r2SCAN predicts that monoclinic Li3Bi2NpSe6 (space group C2/m) has an average partial charge on lithium by Bader partitioning of 0.91 e, an average partial charge on bismuth by Bader partitioning of 1.16 e, an average partial charge on neptunium by Bader partitioning of 1.80 e and an average partial charge on selenium by Bader partitioning of -1.14 e.
r²SCAN+U predicts that NiIrAsO6 (space group P-31c) has an average partial charge on nickel by Bader partitioning of 1.44 e, an average partial charge on iridium by Bader partitioning of 2.04 e, an average partial charge on arsenic by Bader partitioning of 2.81 e and an average partial charge on oxygen by Bader partitioning of -1.05 e.